Relaxed structures from a DFT study of interstitial Be at the threading mixed (a+c) dislocation in AlN (P63mc)

They can include metastable forms and reference structures, such as a clean host or a free molecule. Learned potentials proposed many of the starting structures, and made any amorphous part.

The defect in the dipole's cell (Al336BeN336, charge +2), relaxed in r2SCAN:
673
Lattice="18.421 -18.8895 1.8583 18.7425 18.8895 -2.6399 0 0 9.9566" pbc="T T T"
N 22.887 11.661 -1.558
N 16.701 11.746 -1.474
Al 27.476 7.256 -1.419
N 19.824 11.702 -1.435
N 15.286 14.514 -1.365
Al 25.93 9.869 -1.28
N 18.455 14.422 -1.256
N 21.546 14.38 -1.292
Al 24.425 7.222 -1.084
Al 13.5 9.932 -1.143
Al 26.054 4.6 -1.039
Al 15.109 7.199 -0.997
Al 22.867 9.881 -1.008
Al 24.454 12.529 -1.032
N 20.373 17.098 -0.984
N 17.281 17.153 -0.971
Al 18.252 7.217 -0.885
Al 21.356 7.213 -0.912
Al 16.651 9.92 -0.943
Al 19.779 9.9 -0.897
Al 15.136 12.654 -0.934
Al 27.915 2.048 -0.806
Al 16.83 4.514 -0.796
Al 19.947 4.525 -0.765
Al 23.018 4.539 -0.836
Al 18.295 12.601 -0.801
Al 21.399 12.574 -0.833
Al 24.828 1.881 -0.668
Al 34.501 0.972 -0.636
Al 31.409 1.242 -0.633
Al 18.676 1.82 -0.574
Al 21.755 1.83 -0.592
Al 16.948 15.33 -0.606
Al 20.06 15.284 -0.586
Al 26.644 -0.789 -0.46
Al 23.582 -0.865 -0.364
N 31.923 4.726 -0.335
Al 18.893 18.006 -0.28
Al 25.465 -3.573 -0.095
Al 9.439 0.448 -0.076
Al 33.434 3.706 -0.096
N 30.386 -4.29 0.001
Al 6.548 0.776 0.049
N 7.096 4.412 -0.015
Al 28.652 -3.504 0.135
Al 3.492 0.865 0.056
Al 27.192 -6.267 0.202
Al 13.181 -3.684 0.227
N 28.956 4.66 0.314
N 8.838 7.097 0.309
Al 5.431 3.535 0.386
N 10.377 4.265 0.482
N 27.426 7.262 0.462
N 10.41 9.911 0.471
Al 30.362 -6.148 0.565
N 8.715 -4.664 0.62
Al 8.62 3.428 0.601
N 25.891 9.887 0.605
Al 11.767 -6.368 0.698
Al 30.583 4.052 0.652
Al 7.197 6.203 0.704
N 11.967 7.111 0.659
N 7.168 -7.27 0.779
N 26.057 4.551 0.843
N 24.412 7.211 0.804
N 13.523 9.936 0.774
N 32.589 -1.572 0.931
Al 29.001 6.441 0.875
N 15.126 7.188 0.916
N 22.846 9.891 0.884
N 24.405 12.563 0.855
Al 10.254 -9.011 0.965
Al 10.27 -3.867 0.985
N 13.679 4.406 0.965
Al 10.364 6.116 1.047
N 18.265 7.21 1.019
N 21.358 7.208 0.983
Al 27.464 9.027 1.031
N 16.661 9.924 0.964
N 19.773 9.908 1.002
N 15.153 12.669 0.976
Al 32.222 -3.412 1.114
N 16.854 4.493 1.112
N 19.97 4.51 1.135
N 23.032 4.524 1.057
N 18.28 12.622 1.101
N 21.366 12.599 1.063
Al 8.741 -6.408 1.19
N 5.812 -4.572 1.154
Be 28.229 0.24 1.239
N 24.838 1.871 1.238
N 28.024 1.868 1.189
Al 11.941 8.96 1.206
N 29.512 -0.665 1.309
N 34.506 1.021 1.266
N 31.433 1.363 1.277
N 12.504 1.605 1.326
N 15.61 1.759 1.315
N 18.705 1.801 1.328
N 21.786 1.813 1.309
Al 25.977 6.36 1.308
N 20.006 15.32 1.315
N 16.901 15.357 1.298
Al 27.616 3.747 1.377
Al 13.556 6.25 1.422
Al 24.403 8.995 1.364
Al 13.529 11.761 1.373
N 7.787 -1.968 1.49
N 20.549 -0.902 1.542
N 23.655 -0.871 1.539
N 26.812 -0.68 1.507
Al 12.161 3.433 1.54
Al 22.914 6.325 1.547
Al 15.078 9.013 1.464
Al 22.904 11.658 1.531
N 4.714 -1.835 1.595
N 11.32 -1.338 1.626
N 14.359 -1 1.631
N 17.453 -0.92 1.571
Al 34.247 -0.811 1.611
Al 16.711 6.312 1.6
Al 19.83 6.318 1.637
Al 18.218 9.014 1.582
Al 21.324 8.998 1.55
Al 16.693 11.721 1.595
Al 19.823 11.69 1.645
N 18.838 18.05 1.618
N 22.321 -14.388 1.709
N 19.206 -14.339 1.723
Al 7.376 -3.748 1.716
N 22.369 -3.604 1.743
Al 15.32 3.578 1.719
Al 24.583 3.678 1.657
Al 15.271 14.443 1.698
N 19.26 -3.612 1.758
N 25.521 -3.544 1.815
Al 31.263 -0.483 1.773
N 9.413 0.481 1.787
Al 18.444 3.615 1.78
Al 21.533 3.625 1.762
N 33.377 3.768 1.776
Al 18.438 14.391 1.818
Al 21.534 14.358 1.791
Al 18.841 -17.984 1.941
N 16.159 -14.27 1.882
N 20.935 -11.683 1.871
N 24.081 -11.736 1.933
N 22.557 -9.011 1.939
N 20.952 -6.309 1.88
N 24.083 -6.301 1.928
N 16.184 -3.637 1.862
N 6.556 0.817 1.938
N 17.84 -11.642 1.966
N 19.437 -8.987 1.957
N 17.852 -6.306 1.959
Al 4.384 -3.643 1.969
N 28.677 -3.556 2.047
Al 14.129 0.829 2.008
N 3.507 0.895 1.954
Al 17.197 0.895 1.993
Al 20.274 0.91 1.983
Al 23.341 0.94 1.961
Al 26.326 1.116 2.004
Al 33.08 1.979 2.042
N 16.35 -8.975 2.123
N 25.697 -9.03 2.066
N 27.218 -6.278 2.113
N 13.157 -3.763 2.094
Al 17.273 17.112 2.102
Al 20.353 17.07 2.092
Al 20.734 -15.298 2.21
N 14.784 -11.592 2.23
N 14.783 -6.343 2.178
Al 19.03 -1.802 2.213
Al 22.123 -1.793 2.195
Al 25.235 -1.726 2.207
Al 11.173 0.518 2.172
Al 29.865 1.939 2.174
Al 17.673 -15.26 2.292
Al 15.954 -1.827 2.281
Al 28.36 -1.793 2.312
Al 9.482 -1.486 2.326
Al 6.336 -1.019 2.271
Al 3.233 -0.926 2.327
N 5.45 3.572 2.293
Al 19.38 -12.579 2.447
Al 22.476 -12.618 2.424
N 13.27 -8.974 2.438
Al 20.828 -4.501 2.382
Al 23.953 -4.479 2.41
Al 12.902 -1.972 2.389
N 30.397 3.72 2.425
Al 20.99 -9.899 2.511
Al 19.414 -7.195 2.524
Al 22.517 -7.204 2.5
N 30.415 -6.155 2.488
Al 17.75 -4.504 2.452
N 8.635 3.434 2.492
Al 16.33 -12.53 2.631
Al 17.908 -9.874 2.613
Al 24.107 -9.935 2.561
Al 25.648 -7.21 2.615
N 11.717 -6.345 2.578
Al 14.723 -4.551 2.647
Al 27.113 -4.46 2.581
Al 8.191 1.59 2.646
N 7.224 6.224 2.613
N 11.727 -11.599 2.658
Al 16.352 -7.197 2.687
Al 5.109 1.741 2.651
Al 2.03 1.8 2.654
Al 27.248 -9.956 2.76
N 10.204 -8.996 2.847
N 10.143 -3.665 2.758
Al 31.993 4.598 2.805
N 28.957 6.362 2.754
Al 14.851 -9.839 2.869
Al 28.805 -7.141 2.881
N 27.423 8.984 2.914
Al 13.326 -12.435 3.021
Al 13.299 -7.203 3.001
N 32.166 -3.443 2.991
Al 7.1 4.372 3.048
N 10.419 6.121 2.97
N 8.686 -6.362 3.07
Al 11.703 -4.553 3.092
Al 30.467 -4.355 3.11
N 11.974 8.956 3.123
N 27.536 3.643 3.238
N 25.934 6.306 3.193
Al 11.79 -9.841 3.253
N 13.585 6.238 3.332
N 24.371 8.968 3.253
N 13.548 11.782 3.289
Al 10.262 -7.241 3.439
N 12.143 3.444 3.433
N 22.887 6.287 3.441
Al 8.809 7.081 3.37
N 15.095 9.015 3.375
N 21.31 8.986 3.446
N 22.888 11.659 3.421
N 34.201 -0.77 3.502
N 24.553 3.6 3.548
Al 29.066 4.656 3.454
N 16.711 6.298 3.505
N 19.814 6.296 3.536
N 18.218 9.012 3.484
Al 10.382 9.898 3.534
N 16.704 11.742 3.504
N 19.825 11.7 3.544
N 7.276 -3.666 3.582
N 31.26 -0.545 3.638
N 15.301 3.557 3.625
Al 10.42 4.29 3.566
Al 27.479 7.253 3.565
N 15.295 14.501 3.612
Al 8.832 -4.622 3.738
N 18.418 3.587 3.683
N 21.503 3.585 3.661
Al 11.948 7.117 3.72
Al 25.931 9.867 3.699
N 18.457 14.421 3.723
N 21.547 14.379 3.686
N 18.851 -17.952 3.841
Al 13.501 9.929 3.837
Al 7.214 -7.248 3.877
N 4.314 -3.598 3.861
N 14.104 0.794 3.903
N 17.166 0.861 3.892
N 20.243 0.874 3.884
N 23.328 0.893 3.86
N 26.416 0.98 3.851
N 29.599 1.4 3.915
N 33.032 2.037 3.924
Al 26.066 4.585 3.938
Al 24.428 7.217 3.895
Al 24.454 12.528 3.946
Al 32.618 -1.68 3.966
N 11.154 0.548 4.048
Al 13.654 4.447 4.027
Al 15.11 7.198 3.982
Al 16.652 9.918 4.036
Al 22.869 9.879 3.97
Al 15.14 12.647 4.046
N 20.375 17.098 3.994
N 17.289 17.152 4.005
N 20.744 -15.271 4.112
N 18.99 -1.836 4.112
N 22.084 -1.826 4.094
N 25.191 -1.776 4.1
N 28.26 -1.674 4.147
Al 23.023 4.535 4.147
Al 18.254 7.216 4.094
Al 21.358 7.211 4.067
Al 19.781 9.899 4.081
Al 21.4 12.573 4.145
N 17.662 -15.231 4.188
N 15.914 -1.867 4.177
N 9.427 -1.387 4.23
N 6.276 -0.966 4.174
N 3.173 -0.879 4.227
Al 16.83 4.513 4.183
Al 19.948 4.524 4.214
Al 18.296 12.6 4.177
N 19.37 -12.561 4.344
N 22.485 -12.594 4.327
Al 5.826 -4.593 4.251
N 17.708 -4.534 4.347
N 20.802 -4.523 4.283
N 23.941 -4.504 4.317
N 12.883 -2.027 4.268
Al 34.511 0.969 4.344
Al 27.897 2.039 4.272
N 20.982 -9.891 4.411
N 19.389 -7.205 4.42
N 22.509 -7.211 4.404
Al 31.485 1.182 4.409
Al 12.503 1.671 4.397
Al 15.589 1.789 4.389
Al 18.675 1.82 4.405
Al 21.752 1.829 4.392
Al 24.809 1.881 4.366
Al 16.951 15.329 4.372
Al 20.061 15.284 4.392
N 16.295 -12.518 4.519
N 17.88 -9.872 4.506
N 24.119 -9.924 4.469
N 25.663 -7.208 4.527
N 14.663 -4.589 4.532
N 27.122 -4.451 4.491
Al 29.581 -0.474 4.507
N 8.139 1.653 4.537
Al 17.383 -17.044 4.573
N 16.306 -7.218 4.576
Al 7.735 -2.043 4.588
Al 17.427 -0.897 4.647
Al 20.508 -0.889 4.617
Al 23.59 -0.87 4.611
Al 26.656 -0.793 4.643
N 1.978 1.843 4.553
N 5.064 1.788 4.55
N 27.276 -9.958 4.677
Al 4.686 -1.867 4.673
Al 11.291 -1.216 4.721
Al 14.342 -0.957 4.707
N 31.847 4.647 4.658
Al 18.897 18.007 4.698
Al 19.247 -14.372 4.806
Al 22.346 -14.418 4.783
N 14.799 -9.868 4.756
N 28.835 -7.143 4.799
Al 19.238 -3.598 4.837
Al 22.334 -3.598 4.819
N 13.24 -12.524 4.901
Al 20.949 -11.698 4.949
N 13.241 -7.237 4.885
Al 16.178 -3.61 4.947
Al 25.467 -3.566 4.89
Al 9.439 0.448 4.902
Al 33.416 3.693 4.894
Al 16.217 -14.313 4.973
Al 24.077 -11.751 5.002
Al 19.445 -8.988 5.038
Al 22.549 -9.016 5.012
Al 17.853 -6.296 5.043
Al 20.939 -6.303 4.957
Al 24.056 -6.305 4.998
N 11.62 -4.634 4.962
N 30.393 -4.307 4.989
Al 6.548 0.776 5.027
Al 3.492 0.866 5.035
N 7.095 4.413 4.963
Al 17.872 -11.658 5.053
N 11.741 -9.881 5.135
Al 25.677 -9.035 5.135
Al 28.665 -3.516 5.138
Al 16.373 -8.978 5.214
Al 27.193 -6.266 5.187
Al 13.181 -3.684 5.205
Al 14.826 -11.632 5.332
N 10.204 -7.279 5.318
Al 14.803 -6.321 5.273
N 28.963 4.643 5.305
N 8.838 7.098 5.287
Al 5.43 3.535 5.364
N 27.432 7.254 5.443
Al 13.313 -8.98 5.533
Al 30.365 -6.157 5.55
N 10.377 4.266 5.46
N 10.41 9.915 5.45
N 8.715 -4.664 5.598
Al 8.62 3.429 5.579
N 11.967 7.112 5.638
N 25.893 9.884 5.583
Al 11.767 -6.369 5.677
Al 30.533 3.879 5.713
Al 7.197 6.203 5.682
Al 11.788 -11.615 5.756
N 7.168 -7.272 5.757
N 26.053 4.557 5.818
N 24.411 7.213 5.781
N 13.522 9.94 5.753
N 24.405 12.562 5.834
Al 10.255 -9.012 5.945
N 32.623 -1.594 5.878
N 13.68 4.406 5.944
Al 29.009 6.42 5.859
N 15.126 7.189 5.894
N 16.661 9.924 5.943
N 22.846 9.891 5.862
Al 10.27 -3.868 5.964
N 23.041 4.514 6.038
Al 10.364 6.117 6.026
N 18.266 7.209 5.997
N 21.36 7.205 5.962
Al 27.466 9.021 6.009
N 19.774 9.907 5.98
N 21.366 12.599 6.042
N 15.153 12.671 5.955
N 5.813 -4.573 6.132
Al 32.238 -3.422 6.086
N 27.942 1.955 6.14
N 16.855 4.493 6.09
N 19.972 4.508 6.114
N 18.28 12.622 6.079
Al 8.741 -6.409 6.169
N 34.5 1.028 6.248
N 24.864 1.838 6.247
Al 11.94 8.963 6.184
N 31.459 1.344 6.269
N 12.503 1.605 6.305
N 15.61 1.758 6.293
N 18.705 1.8 6.307
N 21.791 1.807 6.291
Al 25.974 6.358 6.283
Al 24.402 8.995 6.342
N 20.007 15.32 6.293
N 16.902 15.357 6.276
N 29.556 -0.528 6.37
Al 27.607 3.752 6.386
Al 13.556 6.251 6.4
Al 15.078 9.015 6.443
Al 13.526 11.769 6.351
N 17.324 -16.999 6.469
N 7.788 -1.968 6.468
N 17.448 -0.922 6.549
N 20.536 -0.907 6.519
N 23.615 -0.894 6.512
N 26.659 -0.821 6.525
Al 12.161 3.433 6.519
Al 22.918 6.319 6.524
Al 21.325 8.997 6.528
Al 22.904 11.658 6.509
N 4.715 -1.835 6.573
N 11.319 -1.338 6.604
N 14.357 -1.001 6.61
Al 34.261 -0.81 6.586
Al 24.598 3.655 6.64
Al 16.711 6.312 6.578
Al 19.832 6.316 6.615
Al 18.218 9.013 6.56
Al 16.693 11.722 6.574
Al 19.823 11.689 6.623
N 18.844 18.05 6.596
N 22.32 -14.388 6.687
N 19.2 -14.34 6.702
Al 7.376 -3.748 6.694
N 19.255 -3.615 6.737
N 22.358 -3.614 6.725
Al 15.32 3.578 6.697
Al 21.538 3.619 6.74
Al 15.268 14.447 6.675
N 20.931 -11.685 6.849
N 16.182 -3.638 6.84
N 25.488 -3.582 6.799
Al 31.332 -0.542 6.756
N 9.413 0.48 6.765
Al 18.445 3.614 6.758
N 33.383 3.777 6.759
Al 18.438 14.39 6.796
Al 21.534 14.358 6.77
Al 18.842 -17.984 6.92
N 16.138 -14.278 6.859
N 24.08 -11.736 6.911
N 17.831 -11.647 6.944
N 19.433 -8.991 6.935
N 22.554 -9.016 6.917
N 17.848 -6.31 6.938
N 20.948 -6.315 6.858
N 24.075 -6.316 6.905
Al 4.384 -3.643 6.947
N 6.556 0.816 6.917
N 3.507 0.895 6.933
Al 23.357 0.922 6.938
Al 26.461 1.013 6.881
Al 29.607 1.383 6.914
N 25.698 -9.028 7.045
N 28.664 -3.478 7.015
Al 14.128 0.829 6.986
Al 17.196 0.895 6.971
Al 20.276 0.907 6.961
Al 33.064 1.992 7.042
N 16.342 -8.984 7.102
N 27.222 -6.263 7.094
N 13.156 -3.764 7.072
Al 17.283 17.111 7.082
Al 20.356 17.07 7.071
Al 20.731 -15.298 7.188
N 14.76 -11.619 7.213
N 14.781 -6.346 7.156
Al 19.021 -1.804 7.191
Al 22.102 -1.801 7.174
Al 25.18 -1.768 7.191
Al 28.276 -1.646 7.167
Al 6.337 -1.019 7.249
Al 11.173 0.518 7.151
Al 17.664 -15.261 7.27
Al 15.951 -1.827 7.259
Al 9.482 -1.486 7.305
Al 3.234 -0.926 7.305
N 5.451 3.572 7.271
Al 19.375 -12.58 7.425
Al 22.475 -12.619 7.402
N 13.266 -8.978 7.416
Al 17.746 -4.507 7.431
Al 20.821 -4.508 7.361
Al 23.94 -4.501 7.392
Al 12.901 -1.972 7.367
Al 20.987 -9.902 7.49
Al 24.107 -9.934 7.539
Al 19.41 -7.199 7.503
Al 22.512 -7.212 7.479
N 30.411 -6.142 7.469
Al 27.118 -4.427 7.548
N 8.635 3.434 7.47
N 30.411 3.708 7.487
Al 16.32 -12.537 7.612
N 11.72 -11.605 7.633
Al 17.904 -9.878 7.592
Al 25.65 -7.204 7.592
N 11.716 -6.347 7.556
Al 14.722 -4.553 7.626
Al 8.191 1.59 7.624
Al 5.109 1.741 7.629
Al 2.03 1.8 7.633
N 7.225 6.224 7.591
Al 27.248 -9.954 7.738
Al 16.348 -7.203 7.665
N 10.143 -3.665 7.737
N 28.954 6.373 7.737
Al 14.841 -9.854 7.847
N 10.205 -8.999 7.825
Al 31.975 4.617 7.765
Al 28.804 -7.133 7.859
N 10.419 6.121 7.948
N 27.421 8.989 7.892
Al 13.292 -12.486 8
Al 13.298 -7.207 7.979
N 8.686 -6.364 8.048
N 32.171 -3.432 7.964
Al 7.1 4.372 8.026
Al 11.703 -4.554 8.071
Al 30.452 -4.322 8.071
N 11.974 8.957 8.101
Al 11.789 -9.849 8.233
N 25.927 6.316 8.171
N 24.368 8.972 8.232
N 27.52 3.68 8.252
N 13.585 6.239 8.31
Al 8.809 7.081 8.348
N 13.546 11.787 8.266
Al 10.262 -7.243 8.417
N 12.143 3.444 8.411
Al 29.078 4.647 8.401
N 22.884 6.29 8.418
N 15.094 9.017 8.353
N 21.308 8.988 8.424
N 34.218 -0.769 8.48
N 24.547 3.611 8.528
Al 10.42 4.29 8.545
N 16.71 6.299 8.483
N 19.813 6.297 8.514
N 18.217 9.014 8.463
Al 10.382 9.899 8.512
N 7.276 -3.666 8.56
N 31.328 -0.535 8.618
N 15.301 3.558 8.604
N 21.501 3.586 8.638
Al 8.832 -4.623 8.716
N 18.418 3.587 8.661
Al 11.948 7.117 8.698
N 18.85 -17.951 8.821
N 4.314 -3.599 8.839
N 23.331 0.89 8.839
N 26.435 0.987 8.792
N 29.543 1.299 8.806
Al 7.214 -7.25 8.855
N 14.104 0.794 8.882
N 17.166 0.861 8.87
N 20.244 0.874 8.862
N 33.022 2.049 8.922
Al 32.653 -1.676 8.977
N 11.154 0.548 9.026
Al 13.654 4.447 9.005
N 20.744 -15.27 9.09
N 18.989 -1.835 9.091
N 22.08 -1.826 9.079
N 25.166 -1.791 9.108
N 28.234 -1.682 9.058
N 17.663 -15.228 9.165
Al 5.826 -4.594 9.229
N 12.884 -2.026 9.246
N 15.914 -1.866 9.156
N 9.427 -1.388 9.208
N 6.277 -0.966 9.152
N 3.175 -0.88 9.205
N 19.372 -12.56 9.322
N 22.486 -12.594 9.304
N 17.709 -4.533 9.325
N 20.8 -4.524 9.262
N 23.936 -4.512 9.302
Al 29.63 -0.564 9.342
N 20.982 -9.892 9.39
N 24.119 -9.925 9.447
N 19.389 -7.205 9.399
N 22.508 -7.213 9.384
Al 12.503 1.671 9.375
Al 15.589 1.789 9.367
N 16.301 -12.514 9.498
N 17.882 -9.87 9.484
N 25.662 -7.21 9.504
N 14.663 -4.588 9.51
N 27.12 -4.452 9.466
N 8.139 1.653 9.515
N 1.978 1.843 9.532
N 5.064 1.788 9.529
Al 17.379 -17.041 9.552
N 16.308 -7.215 9.554
Al 7.736 -2.043 9.566
Al 17.427 -0.897 9.626
Al 20.506 -0.887 9.597
N 27.276 -9.958 9.655
N 14.803 -9.859 9.732
Al 4.687 -1.868 9.651
Al 11.291 -1.216 9.699
Al 14.342 -0.957 9.686
Al 19.249 -14.371 9.784
Al 22.346 -14.418 9.761
N 28.835 -7.141 9.777
Al 19.238 -3.597 9.815
Al 22.333 -3.599 9.796
N 13.249 -12.499 9.875
Al 20.951 -11.698 9.927
N 13.241 -7.235 9.863
Al 20.939 -6.303 9.936
N 11.62 -4.633 9.94
Al 16.179 -3.61 9.925
Al 16.221 -14.307 9.953
Al 24.077 -11.751 9.98
Al 17.876 -11.656 10.031
Al 19.447 -8.987 10.016
Al 22.549 -9.017 9.991
Al 17.854 -6.294 10.021
Al 24.055 -6.309 9.978
N 11.741 -9.876 10.115
Al 25.677 -9.036 10.112
Al 16.376 -8.974 10.19
Al 14.83 -11.622 10.302
N 10.204 -7.277 10.297
Al 14.803 -6.319 10.25
Al 13.315 -8.979 10.51
Al 11.79 -11.614 10.731
N 17.322 -16.997 11.449
